Simulation summary

1. Hg5Se7Zn2 (space group I-4m2, No. 119): r2SCANh calculated VBM–CBM gap 0.32 eV
2. AgAu2In6Ni3 (space group R-3, No. 148), +4.5% (0001) biaxial strain, out-of-plane dimension fixed: HSE06 near-Fermi-level density of states (DOS, window half-width ≈ 0.4 eV) 0.388 states/eV per atom, strain-induced change in total energy 41.75 meV/atom, average in-plane stress (tensile positive) 6.537 GPa
3. InIr7 (space group Fm-3m, No. 225): PBEsol incompressibility 335 GPa
4. Al2InNP2 (space group I-4m2, No. 119), under +0.75% shear between [100] and [001]: PBEsol strain-induced change in total energy 0.159 meV/atom, τ_shear 0.386 GPa
5. AsScSe3 (space group P21/m, No. 11): HSE06 (remark: doubtful: it includes the strain energy of another functional's geometry) heat of formation -0.98 eV atom⁻¹
6. AlF6K2Na (space group Fm-3m, No. 225): HSE06 calculated VBM–CBM gap 9.28 eV
7. GeNiSr2 (space group R3m, No. 160): PBEsol incompressibility 26 GPa
8. F5SrTi (space group C2/c, No. 15), P = 3 GPa: r2SCANh calculated VBM–CBM gap 2.41 eV
9. Pb2CdSnSe4 (space group R-3m): r2SCAN heat of formation -0.60 eV atom⁻¹
10. AlIn6N7 (space group R3m, No. 160): HSE06 calculated VBM–CBM gap 0.80 eV
11. Cl3Pu (space group P63/m, No. 176), (0001) plane strained biaxially by +4.5%: PBEsol net magnetic moment μ 1.25 μB/atom
12. PbS4Si (space group I-4, No. 82): optB88-vdW (remark: doubtful: it relaxed to a cell whose proportions differ from the given one's by over 8%) heat of formation -0.50 eV atom⁻¹
13. AsGaO3 (space group R3m, No. 160): PBEsol minimum optical phonon frequency ω_min at the Γ point (imaginary modes negative) 186.8 cm⁻¹, mean clamped-ion dielectric constant 4.204, direction-averaged n(0) 2.050, birefringence (n_e − n_o) -0.065
14. SnZr3 (space group I4/mmm, No. 139): r2SCAN minimum optical phonon frequency ω_min at the Γ point (imaginary modes negative) 127.9 cm⁻¹
15. CuBSSe (space group Cc): HSE06 cell volume per atom 15.5 Å³/atom
16. Ba3SeTe2 (space group Immm): r2SCAN calculated VBM–CBM gap 2.03 eV